DFT results

polar orthorhombic (Pca21) ZrO2 with Cd on 6.25% of the cation sites and compensating vacancies on 3.12% of the O sites, zero external stress, random alloy modelled by one Zr30Cd2O62 SQS by r2SCAN+rVV10 → effective coordination number of cadmium 5.6, average bond length of Cd 2.280 Å, effective coordination number of zirconium 6.6, average bond length of Zr 2.140 Å, effective coordination number of oxygen 3.4, average bond length of O 2.143 Å
monoclinic HfO2(-111), hydroxylated (2.3 nm⁻² terminal OH, 2.3 nm⁻² bridging OH, 2.3 nm⁻² H2O), etch step *Hf + *OH + HF(g) + HF(g) → *Hf-F + HF(g) + H2O(g) (HF turning OH into H2O, with a second HF as the proton's relay), periodic surface cell, 1.31 nm² in area by r2SCAN+rVV10 (remark: not checked against measurements; a barrierless path may exist; a higher saddle may lie on the way; a lower path may exist; the product is barely a minimum; the saddle covers only a later part of the step; the saddle covers only part of the step) → reverse barrier from the adsorbed products 0.03 eV